Calculated properties

amorphous In-Ga oxide (In:Ga = 1:5), O atom (bonded to 3 Ga; 3.84 Å from the defect) at an O vacancy (charge +2; the missing O was bonded to 1 In and 2 Ga; nearest metals Ga at 2.4 Å, Ga at 2.6 Å, In at 2.6 Å, In at 3.0 Å and Ga at 3.1 Å); r2SCAN (remark: not checked against measurements; a learned potential made the glass; includes a lasting rearrangement of the glass; without the cell's charged background, about 0.2 eV higher per unit of positive charge; with the core hole its sign may differ); initial-state oxygen 1s core-electron binding energy minus its mean value in the film without defects -0.19 eV; initial-state O 1s core-level binding energy shift relative to the same atom in the defect-free structure 0.21 eV
amorphous In-Ga-Zn-O (In:Ga:Zn = 1:4:1), O atom (bonded to 2 Ga and 2 Zn; to 3 Ga without the defect; 1.74 Å from the defect) at an O vacancy (charge +2; the missing O was bonded to 1 In, 1 Ga and 1 Zn; nearest metals Ga at 2.0 Å, Zn at 2.3 Å, In at 2.8 Å, Ga at 3.1 Å and Zn at 3.1 Å); r2SCAN (remark: not checked against measurements; a learned potential made the glass; includes a lasting rearrangement of the glass; without the cell's charged background, about 0.2 eV higher per unit of positive charge; with the core hole its sign may differ); initial-state oxygen 1s core-electron binding energy minus its mean value in the film without defects -0.57 eV; initial-state O 1s core-level binding energy shift relative to the same atom in the defect-free structure -0.54 eV
amorphous In-Ga-Zn oxide (In:Ga:Zn = 3:1:2), O atom (bonded to 1 In, 1 Ga and 1 Zn; 3.35 Å from the defect) at interstitial H (charge +1; as a hydroxyl; nearest metals In at 2.5 Å, Ga at 2.5 Å, In at 2.6 Å, In at 2.7 Å and Zn at 2.8 Å); r2SCAN (remark: not checked against measurements; a learned potential made the glass; without the cell's charged background, about 0.2 eV higher per unit of positive charge; with the core hole its sign may differ); initial-state oxygen 1s core-electron binding energy minus its mean value in the film without defects -0.03 eV; initial-state O 1s core-level binding energy shift relative to the same atom in the defect-free structure 0.07 eV
amorphous Ga-Zn oxide (Ga:Zn = 2:1), O atom (bonded to 2 Ga and 1 Zn; 3.67 Å from the defect) at an O vacancy with one H 2.8 Å away (charge -1; as H on metal; the missing O was bonded to 2 Ga and 1 Zn; the metals nearest to the vacant site are Ga at 1.5 Å, Ga at 1.5 Å, Zn at 2.6 Å, Ga at 3.5 Å and Zn at 3.5 Å); r2SCAN (remark: not checked against measurements; a learned potential made the glass; metals trap two of the electrons; without the cell's charged background, about 0.2 eV higher per unit of positive charge; with the core hole its sign may differ); initial-state oxygen 1s core-electron binding energy minus its mean value in the film without defects -0.44 eV; initial-state O 1s core-level binding energy shift relative to the same atom in the defect-free structure -0.47 eV
a-In-Ga-O (cation ratio In:Ga = 1:1), O atom (neighbours Ga at 1.85 Å (which has 4 O), In at 2.15 Å (5 O), In at 2.22 Å (6 O), In at 2.23 Å (5 O); 1.47 Å from the defect) at an O vacancy (charge +2; the missing O was bonded to 3 In and 1 Ga; nearest metals In at 2.0 Å, In at 2.1 Å, Ga at 2.3 Å, In at 2.5 Å and Ga at 3.3 Å); r2SCAN (remark: not checked against measurements; a learned potential made the glass; without the cell's charged background, about 0.2 eV higher per unit of positive charge; with the core hole its sign may differ); initial-state oxygen 1s core-electron binding energy minus its mean value in the film without defects 0.63 eV; initial-state O 1s core-level binding energy shift relative to the same atom in the defect-free structure 0.75 eV
a-Ga-Zn-O (cation ratio Ga:Zn = 5:1), O atom (bonded to 2 Ga; 2.50 Å from the defect) at an O vacancy holding one H (charge -1; as H on metal; the missing O was bonded to 3 Ga; nearest metals Ga at 1.8 Å, Ga at 1.8 Å, Ga at 1.9 Å, Zn at 3.6 Å and Ga at 3.6 Å); r2SCAN (remark: not checked against measurements; a learned potential made the glass; metals trap two of the electrons; without the cell's charged background, about 0.2 eV higher per unit of positive charge; with the core hole its sign may differ); initial-state oxygen 1s core-electron binding energy minus its mean value in the film without defects -0.99 eV; initial-state O 1s core-level binding energy shift relative to the same atom in the defect-free structure -0.02 eV
amorphous In-Ga-Zn-O (In:Ga:Zn = 1:3:6), O atom (bonded to 2 Ga and 1 Zn; 2.72 Å from the defect) at interstitial H (charge -1; as a hydroxyl; nearest metals Zn at 2.4 Å, Ga at 2.4 Å, Ga at 2.6 Å, Ga at 2.8 Å and Zn at 3.1 Å); r2SCAN (remark: not checked against measurements; a learned potential made the glass; metals trap two of the electrons, and in HSE06 such forms are almost never as stable as charge +1; without the cell's charged background, about 0.2 eV higher per unit of positive charge; with the core hole its sign may differ); initial-state oxygen 1s core-electron binding energy minus its mean value in the film without defects 0.07 eV; initial-state O 1s core-level binding energy shift relative to the same atom in the defect-free structure -0.36 eV
a-In-Zn-O (cation ratio In:Zn = 1:2), O atom (bonded to 2 In and 2 Zn; 2.88 Å from the defect) at interstitial H (charge -1; as H on metal; nearest metals Zn at 1.8 Å, In at 2.0 Å, Zn at 2.8 Å, Zn at 3.0 Å and In at 3.0 Å); r2SCAN (remark: not checked against measurements; a learned potential made the glass; usually not the lowest form at this charge; without the cell's charged background, about 0.2 eV higher per unit of positive charge; with the core hole its sign may differ); initial-state oxygen 1s core-electron binding energy minus its mean value in the film without defects 0.00 eV; initial-state O 1s core-level binding energy shift relative to the same atom in the defect-free structure -0.22 eV
a-In-Zn-O (cation ratio In:Zn = 5:1), O atom (bonded to 2 In and 1 Zn; to 3 In and 1 Zn without the defect; 3.67 Å from the defect) at interstitial H (charge +1; as a hydroxyl; nearest metals In at 2.6 Å, In at 2.6 Å, In at 2.6 Å, In at 2.8 Å and Zn at 2.8 Å); r2SCAN (remark: not checked against measurements; a learned potential made the glass; includes a lasting rearrangement of the glass; without the cell's charged background, about 0.2 eV higher per unit of positive charge; with the core hole its sign may differ); initial-state oxygen 1s core-electron binding energy minus its mean value in the film without defects -0.49 eV; initial-state O 1s core-level binding energy shift relative to the same atom in the defect-free structure -0.34 eV
amorphous In-Ga-Zn oxide (In:Ga:Zn = 5:1:6), O atom (bonded to 3 In; 3.60 Å from the defect) at an O vacancy (charge 0; the missing O was bonded to 2 In and 2 Zn; nearest metals In at 1.8 Å, In at 1.9 Å, Zn at 2.0 Å, Zn at 2.6 Å and Ga at 3.7 Å); r2SCAN (remark: not checked against measurements; a learned potential made the glass; with the core hole its sign may differ); initial-state oxygen 1s core-electron binding energy minus its mean value in the film without defects -0.86 eV; initial-state O 1s core-level binding energy shift relative to the same atom in the defect-free structure -0.34 eV
amorphous In2O3, O atom (bonded to 3 In; 3.75 Å from the defect) at an O vacancy (charge +2; the missing O was bonded to 4 In; nearest metals In at 2.1 Å, In at 2.1 Å, In at 2.6 Å, In at 3.0 Å and In at 3.5 Å); r2SCAN (remark: not checked against measurements; a learned potential made the glass; without the cell's charged background, about 0.2 eV higher per unit of positive charge; with the core hole its sign may differ); initial-state oxygen 1s core-electron binding energy minus its mean value in the film without defects 0.14 eV; initial-state O 1s core-level binding energy shift relative to the same atom in the defect-free structure 0.24 eV
a-In-Zn-O (cation ratio In:Zn = 1:1), O atom (bonded to 1 In and 2 Zn; 3.08 Å from the defect) at an O vacancy holding one H (charge +1; as H on metal; the missing O was bonded to 1 In and 3 Zn; nearest metals In at 1.8 Å, Zn at 2.1 Å, Zn at 2.3 Å, Zn at 3.1 Å and Zn at 3.3 Å); r2SCAN (remark: not checked against measurements; a learned potential made the glass; includes a lasting rearrangement of the glass; without the cell's charged background, about 0.2 eV higher per unit of positive charge; with the core hole its sign may differ); initial-state oxygen 1s core-electron binding energy minus its mean value in the film without defects -0.51 eV; initial-state O 1s core-level binding energy shift relative to the same atom in the defect-free structure -0.04 eV
amorphous In-Ga oxide (In:Ga = 3:1), O atom (bonded to 2 In and 1 Ga; 3.97 Å from the defect) at interstitial H (charge -1; as H on metal; nearest metals In at 1.9 Å, In at 1.9 Å, In at 2.4 Å, In at 3.1 Å and In at 3.2 Å); r2SCAN (remark: not checked against measurements; a learned potential made the glass; usually not the lowest form at this charge; without the cell's charged background, about 0.2 eV higher per unit of positive charge; with the core hole its sign may differ); initial-state oxygen 1s core-electron binding energy minus its mean value in the film without defects -0.96 eV; initial-state O 1s core-level binding energy shift relative to the same atom in the defect-free structure -0.08 eV
amorphous In-Ga-Zn oxide (In:Ga:Zn = 2:3:1), O atom (bonded to 2 Ga; 3.46 Å from the defect) at interstitial H (charge -1; as a hydroxyl; nearest metals Ga at 2.3 Å, Zn at 2.5 Å, In at 2.6 Å, Ga at 3.1 Å and In at 3.1 Å); r2SCAN (remark: not checked against measurements; a learned potential made the glass; metals trap two of the electrons, and in HSE06 such forms are almost never as stable as charge +1; includes a lasting rearrangement of the glass; without the cell's charged background, about 0.2 eV higher per unit of positive charge; with the core hole its sign may differ); initial-state oxygen 1s core-electron binding energy minus its mean value in the film without defects -0.62 eV; initial-state O 1s core-level binding energy shift relative to the same atom in the defect-free structure -0.26 eV
a-InGaZnO4 (low density, 4.75 g/cc), O atom (bonded to 2 In, 1 Ga and 1 Zn; 3.27 Å from the defect) at an O vacancy (charge 0; the missing O was bonded to 2 In and 1 Ga; nearest metals In at 1.5 Å, Ga at 1.7 Å, Zn at 2.5 Å, In at 2.7 Å and Ga at 3.0 Å); r2SCAN (remark: not checked against measurements; a learned potential made the glass; includes a lasting rearrangement of the glass; with the core hole its sign may differ); initial-state oxygen 1s core-electron binding energy minus its mean value in the film without defects 0.17 eV; initial-state O 1s core-level binding energy shift relative to the same atom in the defect-free structure -0.12 eV
a-Ga-Zn-O (cation ratio Ga:Zn = 1:1), O atom (bonded to 2 Ga and 1 Zn; 3.84 Å from the defect) at an O vacancy with one H 3.9 Å away (charge -1; as H on metal; the missing O was bonded to 3 Ga; the metals nearest to the vacant site are Ga at 1.3 Å, Ga at 1.5 Å, Zn at 1.8 Å, Zn at 3.2 Å and Zn at 3.3 Å); r2SCAN (remark: not checked against measurements; a learned potential made the glass; metals trap two of the electrons; without the cell's charged background, about 0.2 eV higher per unit of positive charge; with the core hole its sign may differ); initial-state oxygen 1s core-electron binding energy minus its mean value in the film without defects -0.08 eV; initial-state O 1s core-level binding energy shift relative to the same atom in the defect-free structure -0.16 eV
amorphous In-Ga-Zn-O (In:Ga:Zn = 10:1:1), O atom (bonded to 3 In; 3.60 Å from the defect) at an O vacancy holding one H (charge +1; as H on metal; the missing O was bonded to 1 In, 1 Ga and 1 Zn; nearest metals Ga at 1.8 Å, Zn at 2.0 Å, In at 2.2 Å, In at 3.3 Å and In at 3.7 Å); r2SCAN (remark: not checked against measurements; a learned potential made the glass; the structure isn't a minimum in HSE06; without the cell's charged background, about 0.2 eV higher per unit of positive charge; with the core hole its sign may differ); initial-state oxygen 1s core-electron binding energy minus its mean value in the film without defects -0.34 eV; initial-state O 1s core-level binding energy shift relative to the same atom in the defect-free structure 0.11 eV
amorphous In-Ga-Zn-O (In:Ga:Zn = 1:1:2), O atom (bonded to 2 In and 1 Zn; 3.43 Å from the defect) at an O vacancy holding one H (charge -1; as H on metal; the missing O was bonded to 1 Ga and 2 Zn; nearest metals Zn at 1.6 Å, Ga at 1.7 Å, Zn at 2.1 Å, Zn at 3.2 Å and Ga at 3.3 Å); r2SCAN (remark: not checked against measurements; a learned potential made the glass; it may ionize in a larger cell; metals trap two of the electrons, and in HSE06 such forms are almost never as stable as charge +1; without the cell's charged background, about 0.2 eV higher per unit of positive charge; with the core hole its sign may differ); initial-state oxygen 1s core-electron binding energy minus its mean value in the film without defects -0.78 eV; initial-state O 1s core-level binding energy shift relative to the same atom in the defect-free structure -0.01 eV
amorphous In-Ga-Zn-O (In:Ga:Zn = 2:1:3), O atom (bonded to 1 In, 1 Ga and 2 Zn; 2.52 Å from the defect) at interstitial H (charge -1; as a hydroxyl; nearest metals In at 2.3 Å, In at 2.5 Å, Zn at 2.5 Å, Zn at 2.6 Å and Zn at 2.7 Å); r2SCAN (remark: not checked against measurements; a learned potential made the glass; metals trap two of the electrons, and in HSE06 such forms are almost never as stable as charge +1; without the cell's charged background, about 0.2 eV higher per unit of positive charge; with the core hole its sign may differ); initial-state oxygen 1s core-electron binding energy minus its mean value in the film without defects 0.04 eV; initial-state O 1s core-level binding energy shift relative to the same atom in the defect-free structure -0.21 eV
amorphous In-Ga-Zn-O (In:Ga:Zn = 1:3:2), O atom (bonded to 2 Ga and 1 Zn; 3.56 Å from the defect) at an O vacancy holding one H (charge -1; as H on metal; the missing O was bonded to 2 Ga and 2 Zn; nearest metals Ga at 1.8 Å, Zn at 2.2 Å, Ga at 2.4 Å, Zn at 3.3 Å and Ga at 3.6 Å); r2SCAN (remark: not checked against measurements; a learned potential made the glass; metals trap two of the electrons, and in HSE06 such forms are almost never as stable as charge +1; without the cell's charged background, about 0.2 eV higher per unit of positive charge; with the core hole its sign may differ); initial-state oxygen 1s core-electron binding energy minus its mean value in the film without defects 0.45 eV; initial-state O 1s core-level binding energy shift relative to the same atom in the defect-free structure 0.21 eV
amorphous Ga-Zn oxide (Ga:Zn = 1:2), O atom (neighbours Ga at 1.83 Å (which has 4 O), Zn at 1.91 Å (4 O), Zn at 1.95 Å (4 O); 3.77 Å from the defect) at an O vacancy holding one H (charge -1; as H on metal; the missing O was bonded to 4 Zn; nearest metals Zn at 1.8 Å, Zn at 1.8 Å, Zn at 2.0 Å, Zn at 2.2 Å and Ga at 3.1 Å); r2SCAN (remark: not checked against measurements; a learned potential made the glass; it may ionize in a larger cell; metals trap two of the electrons, and in HSE06 such forms are almost never as stable as charge +1; without the cell's charged background, about 0.2 eV higher per unit of positive charge; with the core hole its sign may differ); initial-state oxygen 1s core-electron binding energy minus its mean value in the film without defects -0.76 eV; initial-state O 1s core-level binding energy shift relative to the same atom in the defect-free structure -0.49 eV
amorphous Ga2O3, O atom (bonded to 3 Ga; 2.43 Å from the defect) at an O vacancy with one H 2.6 Å away (charge -1; as H on metal; the missing O was bonded to 4 Ga; the metals nearest to the vacant site are Ga at 1.5 Å, Ga at 1.8 Å, Ga at 2.3 Å, Ga at 2.3 Å and Ga at 3.3 Å); r2SCAN (remark: not checked against measurements; a learned potential made the glass; metals trap two of the electrons; without the cell's charged background, about 0.2 eV higher per unit of positive charge; with the core hole its sign may differ); initial-state oxygen 1s core-electron binding energy minus its mean value in the film without defects -0.42 eV; initial-state O 1s core-level binding energy shift relative to the same atom in the defect-free structure 0.33 eV
a-In-Ga-O (cation ratio In:Ga = 1:2), O atom (of a hydroxyl; neighbours Ga at 1.91 Å (which has 5 O), Ga at 2.07 Å (5 O), In at 2.31 Å (6 O); H at 1.003 Å; 1.0 Å from the defect) at interstitial H (charge +1; as a hydroxyl; nearest metals Ga at 2.3 Å, Ga at 2.5 Å, Ga at 2.6 Å, In at 2.8 Å and In at 2.9 Å); r2SCAN (remark: not checked against measurements; a learned potential made the glass; without the cell's charged background, about 0.2 eV higher per unit of positive charge; with the core hole its sign may differ); initial-state oxygen 1s core-electron binding energy minus its mean value in the film without defects 1.13 eV; initial-state O 1s core-level binding energy shift relative to the same atom in the defect-free structure 1.62 eV
amorphous In-Ga-Zn-O (In:Ga:Zn = 1:1:4), O atom (bonded to 1 In and 3 Zn; 3.79 Å from the defect) at an O vacancy with one H 2.9 Å away (charge -1; as H on metal; the missing O was bonded to 4 Zn; the metals nearest to the vacant site are Zn at 1.1 Å, Zn at 1.6 Å, Zn at 2.2 Å, Zn at 3.2 Å and Zn at 3.3 Å); r2SCAN (remark: not checked against measurements; a learned potential made the glass; metals trap two of the electrons, and in HSE06 such forms are almost never as stable as charge +1; includes a lasting rearrangement of the glass; without the cell's charged background, about 0.2 eV higher per unit of positive charge; with the core hole its sign may differ); initial-state oxygen 1s core-electron binding energy minus its mean value in the film without defects 0.15 eV; initial-state O 1s core-level binding energy shift relative to the same atom in the defect-free structure -0.09 eV
amorphous In-Ga-Zn-O (In:Ga:Zn = 3:1:1), O atom (bonded to 3 In and 1 Ga; 3.92 Å from the defect) at an O vacancy with one H 3.6 Å away (charge -1; as H on metal; the missing O was bonded to 3 In; the metals nearest to the vacant site are Ga at 1.7 Å, In at 1.7 Å, In at 2.3 Å, In at 3.1 Å and In at 3.1 Å); r2SCAN (remark: not checked against measurements; a learned potential made the glass; it may ionize in a larger cell; metals trap two of the electrons, and in HSE06 such forms are almost never as stable as charge +1; without the cell's charged background, about 0.2 eV higher per unit of positive charge; with the core hole its sign may differ); initial-state oxygen 1s core-electron binding energy minus its mean value in the film without defects -0.14 eV; initial-state O 1s core-level binding energy shift relative to the same atom in the defect-free structure 0.14 eV
a-In-Zn-O (cation ratio In:Zn = 2:1), O atom (bonded to 4 In; 3.03 Å from the defect) at interstitial H (charge -1; as a hydroxyl; nearest metals Zn at 2.5 Å, In at 2.5 Å, Zn at 2.5 Å, In at 2.9 Å and Zn at 3.1 Å); r2SCAN (remark: not checked against measurements; a learned potential made the glass; it may ionize in a larger cell; metals trap two of the electrons, and in HSE06 such forms are almost never as stable as charge +1; without the cell's charged background, about 0.2 eV higher per unit of positive charge; with the core hole its sign may differ); initial-state oxygen 1s core-electron binding energy minus its mean value in the film without defects 0.31 eV; initial-state O 1s core-level binding energy shift relative to the same atom in the defect-free structure 0.33 eV
amorphous In-Zn oxide (In:Zn = 1:5), O atom (bonded to 2 In and 2 Zn; 2.97 Å from the defect) at an O vacancy holding two H (charge 0; as two H on metals; the missing O was bonded to 4 Zn; nearest metals Zn at 1.7 Å, Zn at 2.0 Å, Zn at 2.1 Å, Zn at 2.6 Å and In at 3.1 Å); r2SCAN (remark: not checked against measurements; a learned potential made the glass; with the core hole its sign may differ); initial-state oxygen 1s core-electron binding energy minus its mean value in the film without defects -0.06 eV; initial-state O 1s core-level binding energy shift relative to the same atom in the defect-free structure -0.02 eV
amorphous In-Ga-Zn-O (In:Ga:Zn = 5:1:3), O atom (bonded to 2 In and 1 Zn; to 2 In and 2 Zn without the defect; 3.09 Å from the defect) at an O vacancy (charge +2; the missing O was bonded to 2 In and 2 Zn; nearest metals In at 2.3 Å, In at 2.5 Å, Zn at 2.5 Å, Zn at 2.7 Å and Zn at 2.8 Å); r2SCAN (remark: not checked against measurements; a learned potential made the glass; includes a lasting rearrangement of the glass; without the cell's charged background, about 0.2 eV higher per unit of positive charge; with the core hole its sign may differ); initial-state oxygen 1s core-electron binding energy minus its mean value in the film without defects -0.52 eV; initial-state O 1s core-level binding energy shift relative to the same atom in the defect-free structure -0.42 eV
a-In-Zn-O (cation ratio In:Zn = 1:3), O atom (bonded to 1 In and 3 Zn; 3.13 Å from the defect) at an O vacancy (charge 0; the missing O was bonded to 1 In and 3 Zn; nearest metals Zn at 1.5 Å, Zn at 1.5 Å, In at 2.1 Å, Zn at 2.5 Å and Zn at 3.0 Å); r2SCAN (remark: not checked against measurements; a learned potential made the glass; it may ionize in a larger cell; with the core hole its sign may differ); initial-state oxygen 1s core-electron binding energy minus its mean value in the film without defects 0.52 eV; initial-state O 1s core-level binding energy shift relative to the same atom in the defect-free structure 0.06 eV
a-In-Ga-O (cation ratio In:Ga = 2:1), O atom (bonded to 3 In and 1 Ga; 2.36 Å from the defect) at an O vacancy holding two H (charge +2; as one H on metal and a hydroxyl; the missing O was bonded to 2 In and 1 Ga; nearest metals Ga at 1.9 Å, In at 2.2 Å, In at 2.2 Å, In at 3.4 Å and In at 3.7 Å); r2SCAN (remark: not checked against measurements; a learned potential made the glass; without the cell's charged background, about 0.2 eV higher per unit of positive charge; with the core hole its sign may differ); initial-state oxygen 1s core-electron binding energy minus its mean value in the film without defects 0.31 eV; initial-state O 1s core-level binding energy shift relative to the same atom in the defect-free structure 0.34 eV
amorphous In-Ga-Zn-O (In:Ga:Zn = 2:1:2), O atom (neighbours Ga at 1.83 Å (which has 4 O), Zn at 1.97 Å (3 O), In at 2.13 Å (4 O); 2.75 Å from the defect) at an O vacancy (charge 0; the missing O was bonded to 2 In and 1 Zn; nearest metals In at 1.7 Å, In at 1.9 Å, Zn at 2.0 Å, Zn at 2.9 Å and Ga at 3.6 Å); r2SCAN (remark: not checked against measurements; a learned potential made the glass; with the core hole its sign may differ); initial-state oxygen 1s core-electron binding energy minus its mean value in the film without defects -0.17 eV; initial-state O 1s core-level binding energy shift relative to the same atom in the defect-free structure 0.22 eV